Calculated properties

Q: What does rSCAN give for Hf3S5Te (P31m)?
A: The electron effective mass m* is 0.59 m₀.

Task: estimate the PET-OMAD-S (machine-learned potential) result for ZnAlAsSe (R3m).
Answer: stiffness matrix element C44 29.32 GPa, isotropic Poisson ratio (VRH) 0.283, speed of sound (longitudinal, polycrystalline) 4.909 km s⁻¹, transverse sound velocity v_t of the polycrystalline aggregate 2.699 km s⁻¹ and Debye temperature derived from elastic moduli 316.8 K